Simulation summary

When Os diffusion via vacancies in cubic RuTi [Pm-3m] (on Ti's site, paired with a vacancy of Ti) is calculated with r²SCAN, the Bader charge of Os (at the transition state) is -1.61 e, the magnetic moment of Os (at the transition state) is 0 μB, the relaxation volume (at the transition state) is -1.4 Å³, the shortest Os-Ti distance (at the transition state) is 2.40 Å and the shortest Os-Ru distance (at the transition state) is 2.59 Å.

We ran r²SCAN on Os on Ti's site in TiSi2 [Cmcm] and found that its Bader charge of Os is -1.30 e, its magnetic moment of Os is 0 μB, its relaxation volume is 0.3 Å³ and its shortest Os-Si distance is 2.46 Å.